Computed values

| Compound | Space group | Case | Method | Remark | Result |
|---|---|---|---|---|---|
| monoclinic hafnium oxide | #14 | O-site Se, charge +1, spin 1/2, on the O site with 3 Hf at a mean 2.08 Å, about C1 symmetry, nucleus: O with 3 Hf at 2.08 to 2.19 Å, 2.55 Å from the atom with the most spin | PBEsol on HSE06 geometries | this charge is never the stable one | ¹⁷O isotropic hyperfine coupling constant -10.1 MHz; anisotropic ¹⁷O hyperfine coupling constant b (A∥ = a + 2b) -8.89 MHz; electric quadrupole interaction constant eQV_zz/h of O-17 -1.14 MHz; Voronoi atomic spin population ρ 0.058 electrons |
| HZO | #7 | O-site vacancy neighboring Hf-site W, polar orthorhombic phase, Hf and Zr in alternate (001) planes, charge +2, on the O site with 2 Hf at 2.13 to 2.25 Å and 2 Zr at 2.13 to 2.26 Å, atom: Hf with 6 O at 2.01 to 2.22 Å, 2.4 Å from the defect | HSE06 ΔSCF on r2SCAN geometries | such values missed their lab check, which had only other elements; the ground state's spin is unsure; the frozen core may make Hf's shifts 10 to 20% too large | Hf 4f core-electron binding energy shift (ΔCEBE) relative to the pristine lattice 0.01 eV |
| the reaction SiH3N(CH3)2* → SiH2N(CH3)2* + H* on Ni-terminated δ-Ni2Si(100) (axes b < a < c) precovered with 2.9 PF3 per nm² | - | 1.05 nm² cell | harmonic transition-state theory on rev-vdW-DF2 | this method missed its lab check on clean surfaces' barriers; the layer rearranges into a higher form than its reference, and a lower one may exist; an adsorbed state may be short-lived; it may split as it lands; may be too fast, as any rise to the separated fragments isn't counted | 200 °C forward rate constant, log10(k/s⁻¹) 13.0; 300 °C forward rate constant, log10(k/s⁻¹) 13.1; 400 °C forward rate constant, log10(k/s⁻¹) 13.1 |
| the gas-phase oxidative addition Rh(CH2CHCH2)(CO)2 + HF → RhH(CH2CHCH2)F(CO)2 | - | - | ωB97M-V//ωB97X-D3(BJ) | - | Eckart tunneling coefficient of the highest-lying transition state at 100 °C 2.1; Eckart tunneling coefficient of the highest-lying transition state at 200 °C 1.6; Eckart tunneling coefficient of the highest-lying transition state at 300 °C 1.3; Eckart tunneling coefficient of the highest-lying transition state at 400 °C 1.2 |
| amorphous In-Ga-Zn oxide (In:Ga:Zn = 3:2:1) | - | O atom (neighbours Ga at 1.92 Å (which has 4 O), Ga at 1.96 Å (4 O), Ga at 1.97 Å (4 O), In at 2.45 Å (6 O); 2.22 Å from the defect) at an O vacancy (charge +2; the missing O was bonded to 1 In and 2 Ga; nearest metals Ga at 1.9 Å, Ga at 2.1 Å, In at 2.1 Å, In at 3.3 Å and Ga at 3.5 Å), 1 eV broadening, energy scale calibrated to ZnO's measured peak | r2SCAN with half a core hole | such values missed their lab check; a learned potential made the glass; includes a lasting rearrangement of the glass | E_onset (O K-edge, σ = 0.25 Mb) 532.62 eV; absorption-weighted mean photon energy ⟨E⟩ at the O K edge from 528 to 548 eV 538.92 eV; location of the 1st of 4 maxima in the O K-edge absorption cross-section 534.8 eV; O K-edge NEXAFS peak energy (2nd peak out of 4) 536.7 eV; energy position of peak 3 of 4 in the O K-edge absorption spectrum 543.0 eV; energy position of peak 4 of 4 in the O K-edge X-ray absorption near-edge structure 545.5 eV |
| aqueous In-P scission with OH⁻ as the etching species (InCl2(H2O)-PH2 cluster for InP) | - | 3 further explicit waters, etchant at 1 mol/L, hydrolysis | LC-ωPBE-D3(BJ)/SMD//B3LYP-D4 | this method missed its lab check; in ωB97M-V/SMD it lies below a neighboring minimum, so is no barrier from that side; includes the metal's uptake of water; the metal may hold too few waters | free energy of the second transition state (In–P bond breaking) relative to the isolated reactants at 25 °C -9.0 kJ/mol |
| hydroxylated α-Al2O3(0001) surface with 15.3 bridging OH groups per nm² | - | band of the Al-O stretch of O bonded to two Al and Hf (mixed with the bend of CH bonded to two C; one mode per cell) at the reacting site after the step O-H* + Hf(MeCp)2Me(OMe) → O-Hf(MeCp)2(OMe)* + CH4, 1.4 nm² cell | r2SCAN+rVV10 | such values missed their lab check in r2SCAN+rVV10; the product may have lower forms | harmonic wavenumber 744 cm-1 |
| the (20-21)[1-210] symmetric tilt grain boundary in hcp Ru | - | pulled along its normal at 0 K with the lateral lattice held, 44-site bicrystal 2.7 Å across at its narrowest with boundaries 13 Å apart | DFT (PBEsol) | not checked against measurements | Δσ_ITS relative to the perfect crystal pulled along the same direction in its primitive cell -24.2 % |
| V_O near the GeO2/Ge(001) interface | - | 4.8 Å into the amorphous GeO2 from interface 1, at a site bonded to 2 Ge | HISS | one site in one model; the same calculation in HSE06 missed its lab check | U_eff = E(q+1) + E(q−1) − 2E(q) at q = 0 1.84 eV |
| reactant complex of the gas-phase protolysis Mo(N(CH3)2)4 + CH3CH(CH3)OH → Mo(CH3CH(CH3)O)(N(CH3)2)3 + HN(CH3)2 | - | singlet | r2SCAN-D4//ωB97X-D3(BJ) | not checked against measurements | enthalpy relative to the separated reactants at 298 K -27.7 kJ/mol |
| *CHCO → *CHC + *O over Rh(100) | - | - | RPBE//rev-vdW-DF2 | - | barrier height from the adsorbed reactant to the transition state 1.97 eV |
| antiferrodistortive strontium titanate | - | Ti-site Co, charge -1, spin 2, about C1 symmetry, nucleus: Ti with 6 O at 1.87 to 2.06 Å, 3.88 Å from the atom with the most spin | DD-PBE0 on HSE06 geometries | hardly checked against measurements for such a metal; the ground state is unsure; some of the distortion may be the host's own | isotropic hyperfine parameter a for ⁴⁷Ti -1.62 MHz; ⁴⁷Ti anisotropic hyperfine coupling b (A∥ = a + 2b) -0.27 MHz |
| excess P atom in non-crystalline Ru37Ta37N26 | - | relaxed from the largest voids, mean over sites | r2SCAN meta-GGA | a learned potential made the glass | q_Bader(P) at the energy minimum -1.01 e; P Bader volume at the local minimum 17.2 Å3; P magnetic moment at the energy minimum 0 μ_B; shortest interatomic distance from P after relaxation 2.34 Å |
| beryllium oxide | #186 | wurtzite structure, in shear on (0001) along [2-1-10], other stresses relaxed | RPBE | - | Cauchy shear stress at 1.4% shear strain 1.86 GPa; Cauchy shear stress at 3.5% shear strain 4.63 GPa; Cauchy shear stress at 7% shear strain 9.08 GPa; Cauchy shear stress at 10.5% shear strain 13.2 GPa; Cauchy shear stress at 14% shear strain 16.8 GPa; Cauchy shear stress at 17.5% shear strain 19.8 GPa |
| polar orthorhombic Hf0.5Zr0.5O2 (space group Pca2_1) with 6.25% of the cations replaced by Y and 6.25% by Ta | - | clamped to the polar phase's (001) plane at 0% biaxial strain, in its own lowest orientation, one quasi-random Hf14Zr14Y2Ta2O64 cell | DFT (PBEsol) | not checked against measurements | energy relative to the polar orthorhombic Pca2_1 film 0.0 meV per formula unit |
| AlP (F-43m) with Ge on 1.56% of the Al sites (3.8×10²⁰ cm⁻³) | - | periodic array of neutral dopants, at the undoped r2SCAN lattice, no spin-orbit coupling | TASK on r2SCAN geometries | not checked against measurements; dopant states pin the Fermi level, so the carrier count is an estimate | E_F − E_C 0.092 eV |
| (100)-oriented Si0.5Ge0.5 with a bare surface (tilted dimers, p(2×2) superstructure) | - | Cl atom (bonded to Si of the surface) of reacted SiCl4 (split into Cl3Si (on Ge) and Cl (on Si)), coverage 0.82 per nm² | HSE06 ΔSCF on r2SCAN+rVV10 geometries | not checked against measurements; one random arrangement of the alloy; other products may be lower | chemical shift ΔE_b of the chlorine 2p3/2 binding energy relative to chlorine bonded to silicon in SiCl4 vapour -2.91 eV |
| amorphous ZnSnO3 | - | reaction Zn-O + HCl → Zn-Cl + H-O of one molecule with one Zn-O bond, at one 2.01 Å bond picked for a low transition state, with the attacked Zn bonded to 4 O, and the leaving O to 2 Sn and 1 Zn at angles of 98° and 132° to the bond | r2SCAN+rVV10 | this method missed its lab check on reaction energies; a learned potential made the glass; other bonds change too; the search is unsure in glasses with a metal; the molecule falls apart with no barrier; includes a lasting rearrangement of the glass | Δ_rG at 25 °C and gas partial pressures of 1 bar each 0.57 eV; Δ_rG at 400 °C and gas partial pressures of 1 bar each 1.17 eV; Δ_rG at 900 °C and gas partial pressures of 1 bar each 1.96 eV |
| quartz (silica) | #154 | Si-site Hf neighboring O-site C, in its lowest form at each charge | r2SCAN meta-GGA | the pair may not be bound; the supercell may bias an open shell's anisotropy; not checked against measurements | lowest principal value of the force dipole tensor at defect charge q = 0 (positive when it dilates the crystal) 0.7 eV; P_2 (q = 0), elastic dipole tensor eigenvalue with P_1 ≤ P_2 ≤ P_3 (positive for expansion) 6.6 eV; largest principal value of the elastic dipole tensor in charge state 0 (positive for lattice expansion) 14.1 eV |
| clean monoclinic ZrO2(-111) surface | - | Br atom (bonded to 2 Zr of the surface) of reacted Br2 (split into Br (on Zr) and Br (on O and Zr)), coverage 0.75 per nm² | r2SCAN ΔSCF on r2SCAN+rVV10 geometries | its lab check passed, but had no case like this; other products may be lower | Br 3d5/2 binding energy (referenced to the vacuum level of the adsorbate-free surface, calibrated to one measured line) 73.45 eV |
| clean β-Ga2O3(010) | - | reaction Ga* + 3 HCl(g) + NMe3(g) → Ga vacancy holding 3 H + GaCl3(NMe3)(g) at a top Ga atom (originally bonded to 3 O), 1.37 nm² cell | r2SCAN+rVV10 | not checked against measurements; the surface is metastable, as it has a lower form | overall reaction energy, normalised to the number of atoms removed -5.69 eV |
| amorphous In-Zn oxide (In:Zn = 1:2) | - | In atom (bonded to 5 O at 2.04 to 2.47 Å), defect-free, quenched sample 4 | HSE06 on r2SCAN geometries | such values missed their lab check, which had only other elements; a learned potential made the glass | ¹¹⁵In NQCC (C_Q) 197 MHz |
| Zr | P63/mmc | interstitial B at the prismatic ⟨a⟩ edge dislocation, Burgers vector 1/3⟨11-20⟩, line along [0001], glide plane (1-100), one defect per 10.2 Å of line | DFT (PBEsol) | - | distance between B and its closest neighboring atom at the core 2.31 Å; Löwdin atomic charge of B at the dislocation core -0.79 e; core-centre distance of the minimum-energy site 4.0 Å; ΔV/V (Voronoi) of its most favorable site in the clean core 3.5 % |
| polar orthorhombic (Pca21) Hf0.5Zr0.5O2 with Al on 6.25% of the cation sites and compensating vacancies on 1.56% of the O sites | - | (001) film at +1% biaxial strain, one quasi-random Hf15Zr15Al2O63 cell, uniform polarization reversal with oxygen crossing the cation planes, through Pbcm | r2SCAN+rVV10 | not checked against measurements | ΔE_sw (switching barrier) 156.4 meV per formula unit; energy of the switched state relative to the initial state, with the dopant sites unchanged 11.5 meV per formula unit; ½ΔP on switching, c-axis component 74.2 μC cm⁻² |
| amorphous In-Ga-Zn oxide (In:Ga:Zn = 5:1:6) | - | Zn atom (with a share of the trapped electrons; neighbours O at 1.96, 2.07 and 2.07 Å; nearest metal Zn at 2.75 Å; 1.81 Å from the defect) at an O vacancy with one H 3.3 Å away (charge -1; as H on metal; the missing O was bonded to 2 In and 2 Zn; the metals nearest to the vacant site are In at 1.6 Å, Zn at 1.8 Å, Zn at 2.0 Å, Zn at 2.3 Å and Zn at 3.6 Å) | r2SCAN ΔSCF | not checked against measurements; a learned potential made the glass; it may ionize in a larger cell; metals trap two of the electrons, and in HSE06 such forms are almost never as stable as charge +1; without the cell's charged background, about 0.2 eV higher per unit of positive charge | core-electron binding energy shift ΔCEBE of Zn 2p from the Zn mean in the defect-free film -0.15 eV |
| vacancy-compensated Hf-doped AlN in the layered hexagonal phase, kept flat, with 6.25% Hf and 2.08% vacancies per cation site | - | clamped to the wurtzite phase's (0001) plane at +2% biaxial strain, one quasi-random Al44Hf3N48 cell | DFT (PBEsol) | not checked against measurements | a 3.210 Å; unit-cell edge c 4.370 Å |
| O vacancy near an interface of the Al-doped HfO2/SiO2 bilayer on Si(001) | - | 0.8 Å into the amorphous SiO2 from interface 2, the first interface of SiO2 with HfO2, total charge 0, reaction: Si-Si + HF → Si-F + H-Si | r2SCAN + harmonic transition-state theory | one path at one site in one model; may include a change elsewhere in the stack; only H's modes are counted, with one too many at the saddle; no tunnelling; not checked against measurements | hydrogen/deuterium rate ratio of the forward reaction at 125 °C 1.3; hydrogen/deuterium rate ratio of the forward reaction at 400 °C 1.1; k_H/k_D for the reverse reaction at 125 °C 0.8; k_H/k_D for the reverse reaction at 400 °C 0.9 |
| Ga-Zn-O in the amorphous phase (Ga:Zn at. ratio 2:1) | - | O atom (bonded to 1 Ga and 2 Zn; to 1 Ga and 3 Zn without the defect; 3.00 Å from the defect) at an O vacancy with one H 2.5 Å away (charge -1; as H on metal; the missing O was bonded to 2 Ga and 2 Zn; the metals nearest to the vacant site are Zn at 1.6 Å, Ga at 2.1 Å, Ga at 2.2 Å, Zn at 2.4 Å and Ga at 3.6 Å) | HSE06 on r2SCAN geometries | such values missed their lab check; a learned potential made the glass; metals trap two of the electrons | ¹⁷O QCC (C_Q) 4.45 MHz |
| gas-phase dissociative electron attachment e⁻ + IrCp(CO)(NCMe) → Ir(CO)(NCMe) + Cp⁻ | - | NCMe: acetonitrile | r2SCAN-D4//ωB97X-D3(BJ) | not checked against measurements | 0 K thermochemical threshold energy 1.54 eV |
| Al3Sc | Pm-3m | L12 structure, in compression along [110], other stresses relaxed | r2SCAN meta-GGA | - | lateral strain normal to both the load axis and [001] at 0.8% axial compression 0.1 %; lateral strain normal to both the load axis and [001] at 2% axial compression 0.3 %; lateral strain normal to both the load axis and [001] at 4% axial compression 0.7 %; lateral strain normal to both the load axis and [001] at 6% axial compression 0.9 %; lateral strain normal to both the load axis and [001] at 8% axial compression 1.2 %; lateral strain normal to both the load axis and [001] at 10% axial compression 1.5 % |
| diamond cubic silicon | - | Cr interstitial defect neighboring a substitutional Sn impurity, charge +1, spin 5/2, about C2v symmetry, nucleus: Cr with 9 Si at 2.48 to 2.78 Å and 1 Sn at 2.84 Å, part of the defect and with the most spin | r2SCAN on HSE06 geometries | - | Voronoi atomic spin population ρ 3.767 electrons |
| interstitial O near the interface of amorphous HfO2 on amorphous InGa3Zn2O8 | - | 3.1 Å into the amorphous HfO2 from interface 1, bonded to 1 Hf + 2 O at charge +2, bonded to 4 Hf at charge -2 | HSE06 hybrid DFT | one site in one model; the defect moves or rebonds away from this site; its depth differs with its charge; this method missed its lab check | E_t − E_v (+2/+1), a-InGa3Zn2O8 1.52 eV; conduction band minimum of amorphous InGa3Zn2O8 minus the (+2/+1) charge transition level 1.34 eV; E_t − E_v (+2/+1), a-HfO2 1.00 eV; conduction band minimum of amorphous HfO2 minus the (+2/+1) charge transition level 4.55 eV |